First-principles data

[r2SCAN+rVV10] tetragonal Ca1 S2 Sr1 (P4/nmm, tetragonal): VB1–VB2 splitting = 0.00 eV
[r2SCAN+rVV10] rhombohedral Be1 Cl6 Na2 Sn1 (R3, rhombohedral): VB1–VB2 splitting = 1.24 eV
[r2SCAN+rVV10] C20H8O6 (I41md): VB1–VB2 splitting = 0.00 eV
[r2SCAN+rVV10] orthorhombic F4 Hg2 Pd1 (Immm, orthorhombic): VB1–VB2 splitting = 0.40 eV
[r2SCAN+rVV10] tetragonal Ag1 In2 Li1 Te4 (I-42m, tetragonal): VB1–VB2 splitting = 0.00 eV
[r2SCAN+rVV10] GeSe (Imm2): VB1–VB2 splitting = 0.55 eV
[r2SCAN] BaSrV4N8 (P-31m): VB1–VB2 splitting = 0.29 eV
[r2SCAN] triclinic La3 O7 Ta1 (P-1, triclinic): VB1–VB2 splitting = 0.00 eV
[r2SCAN] monoclinic Ba5 O11 Sb2 (C2/c, monoclinic): VB1–VB2 splitting = 0.00 eV
[r2SCAN+rVV10] triclinic C26H20N4O18Tb2 (P-1, triclinic): VB1–VB2 splitting = 0.00 eV
[r2SCAN] BiZnF5 (P21/c): VB1–VB2 splitting = 0.00 eV
[r2SCAN+rVV10] orthorhombic In1 Se6 Y3 (Cmc21, orthorhombic): VB1–VB2 splitting = 0.20 eV
[r2SCAN+rVV10] Ra2PoBr2 (P-3m1): VB1–VB2 splitting = 0.00 eV
[r2SCAN+rVV10] trigonal Br6 La1 Sr1 Tl1 (P-31c, trigonal): VB1–VB2 splitting = 0.37 eV
[r2SCAN] trigonal Fr2 Ga2 O7 Sb2 (P-3m1, trigonal): VB1–VB2 splitting = 0.00 eV
[r2SCAN] orthorhombic Hg2 Mo1 O6 Se1 (Pbcm, orthorhombic): VB1–VB2 splitting = 0.00 eV